DFT results

Within HSE06 hybrid DFT, a neutral P vacancy (3-fold site) in BaAgInP2 (space group C2/m) (30-atom cell) is found to have a calculated widest gap near the Fermi level of 0.427 eV and a calculated gap between filled and empty levels of 0.000 eV.

Within DFT-LDA, the point defect V_{Ti} (q = 0) (site 3 of 3) in Ti3Zr5N8 (space group P2/m, #10) (32-atom simulation cell) is found to have a density of states within about 0.4 eV of the Fermi level of 0.332 states/eV per atom.